DFT results

formula; symmetry; theory; remark; result
Y2ZnGa2; C2/m; DFT-r2SCAN; -; DOS at the Fermi level 0.39 per eV per atom
Cu₄PtPd; Cmcm; DFT-r2SCAN; -; "Pd 4d PDOS at EF (states/eV/Pd atom) 0.24; Pt 5d PDOS at EF (states/eV/Pt atom) 0.30; Cu 3d PDOS at EF (states/eV/Cu atom) 0.13"
InSbS₄; Imma; DFT-r2SCAN; -; "DOS effective mass md* of the conduction band 0.52 m0; effective density of states in the conduction band at 300 K 9.5e+18 cm⁻³; energy of the next conduction band above the lowest one 0.24 eV; mh 1.0 m0; hole density-of-states effective mass 3.8 m0; effective density of states at the valence band edge at 300 K 1.9e+20 cm⁻³"
C₁₀H₆N₈; P2₁/c; r²SCAN + spin-orbit coupling; -; r2SCAN-calculated gap including spin-orbit effects 1.37 eV
HfCo5; F-43m; DFT-r2SCAN; -; magnetic moment on the hafnium atom -0.33 μ_B
C₁₃H₇Cl₂F₄Hg₂NO₂; P2₁; r²SCAN+rVV10; -; mean atoms-in-molecules (AIM) charge on F -0.68 e
Al₈Rh; I4/mmm; DFT-r2SCAN; elastically unstable; crystal density 3.85 g cm⁻³
GaIn₃Zr₅; P6₃/mcm; DFT-r2SCAN; -; heat of formation -0.48 eV per atom
Zn₃Rh₄V; Pmmm; DFT-r2SCAN; -; "imaginary part of the dielectric constant due to interband transitions at 0.5 eV 55; imaginary part of the dielectric constant due to interband transitions at 0.75 eV 37; imaginary part of the dielectric constant due to interband transitions at 1 eV 37; imaginary part of the dielectric constant due to interband transitions at 1.25 eV 38; imaginary part of the dielectric constant due to interband transitions at 1.5 eV 34; imaginary part of the dielectric constant due to interband transitions at 2 eV 33"
chalcopyrite cadmium silicon arsenide; I4̄2d; r²SCAN + spin-orbit coupling; -; "split-off energy Δso 0.29 eV; energy separation of the spin-split valence bands 10 meV; spin-splitting coefficient αVB 0.34 eV Å; conduction-band spin splitting 0.00 meV"
Sr5Ru4O15; P-3c1; DFT-r2SCAN; -; mh* (ab plane) 3.0 m0
Hf₂Sr₂BaO₇; I4/mmm; DFT-r2SCAN; -; "electric field gradient Vzz at Ba 2.89 ×10²¹ V/m²; ηQ(Ba) 0.00; size of the Ba NMR quadrupolar coupling CQ 16.5 MHz; highest nuclear quadrupole resonance frequency of barium 8.25 MHz; electric field gradient Vzz at Sr -7.98 ×10²¹ V/m²; ηQ(Sr) 0.00"